Formula	Space group	Functional	Result
Sr₇CaPd₂O₁₂	No. 155	r²SCAN	mh (∥ ab) 2.3 m_0; effective mass of holes in the c direction 1.7 m_0
AgMnAs₂O₇	No. 5	r2SCAN+U	effective mass of holes at an angle of 12° to [101] 1.5 m_0; m*h,b 2.1 m_0; effective mass of holes at an angle of 8° to [101̄] 14 m_0